Simulation summary

With optB86b-vdW on r2SCAN geometries, we obtain for solute Co atoms in cubic niobium monocarbide (Fm-3m) (Δμi ≤ 0 and vacancy E_f ≥ 0 as the only bounds on the rich limits, no limits from other compounds) (remark: the same calculation in r2SCAN missed its lab check; this route is in doubt) an equilibrium Ea for Nb-vacancy-assisted diffusion from the ground-state site, Nb-rich of 7.56 eV, an equilibrium activation energy for diffusion by the C vacancy mechanism, relative to its most stable site (Nb-rich limit) of 2.37 eV, an equilibrium activation energy for diffusion by the Nb vacancy mechanism, relative to its most stable site (C-rich limit) of 7.19 eV and an equilibrium Ea for C-vacancy-assisted diffusion from the ground-state site, C-rich of 2.49 eV.
With RPBE on r2SCAN geometries, we obtain for solute Si atoms in trigonal diniobium nitride (P-31m) (Δμi ≤ 0 and vacancy E_f ≥ 0 as the only bounds on the rich limits, no limits from other compounds) (remark: the same calculation in r2SCAN missed its lab check) an equilibrium Ea for Nb-vacancy-assisted diffusion from the ground-state site, Nb-rich of 5.87 eV and an equilibrium activation energy for diffusion by the Nb vacancy mechanism, relative to its most stable site (N-rich limit) of 3.61 eV.
With optB86b-vdW on r2SCAN geometries, we obtain for solute Si atoms in hexagonal niobium nitride (P-6m2) (Δμi ≤ 0 and vacancy E_f ≥ 0 as the only bounds on the rich limits, no limits from other compounds) (remark: the same calculation in r2SCAN missed its lab check) an equilibrium Ea for Nb-vacancy-assisted diffusion from the ground-state site, Nb-rich of 6.82 eV, an equilibrium activation energy for diffusion by the N vacancy mechanism, relative to its most stable site (Nb-rich limit) of 5.00 eV, an equilibrium activation energy for diffusion by the Nb vacancy mechanism, relative to its most stable site (N-rich limit) of 3.13 eV and an equilibrium Ea for N-vacancy-assisted diffusion from the ground-state site, N-rich of 11.98 eV.